{"formula": "LiZnGaAs₂ (lithium zinc gallium arsenide)", "sg": "P4̄m2", "xc": "r2SCAN", "bulk modulus B0 [GPa]": 65}